Calculated properties

rev-vdW-DF2 gives WMo3S4Te4 (space group Pm) (+3% biaxial strain in the (001) plane, other dimensions held) a conduction-band effective mass of 0.72 m_0.

PBE+D3 predicts that In2GaAlO6 (space group #146) (under an applied pressure of 6 GPa) has a conduction-band effective mass of 0.23 m_0.